Calculated properties

| Crystal | System | Functional | Remark | Isotropic component of the ¹⁷⁷Hf hyperfine tensor [MHz] | Dipolar ¹⁷⁷Hf hyperfine coupling constant T (A∥ = a_iso + 2T) [MHz] |
|---|---|---|---|---|---|
| baddeleyite-type hafnia | interstitial Cu complexed with a La atom occupying a Hf lattice site (Cu_i–La_Hf), charge -1, spin 1/2, about C1 symmetry, nucleus: Hf with 7 O at 2.03 to 2.29 Å, 4.31 Å from the atom with the most spin | DD-PBE0 on HSE06 geometries | hardly checked against measurements for such a metal; this charge is never the stable one; the orbital term is left out, and may be large; the isotropic part lacks core polarization | 47.7 | 1.48 |